crystal & symmetry & system & theory & closest hafnium–oxygen distance, charge state +1 [angstrom] & Hf dopant offset from the lattice site at q = +1 [angstrom] \\
\hline
ferroelectric LiNbO3 & R3c & Hf on Nb's site & DD-RSH-CAM & 1.97 & 0.17 \\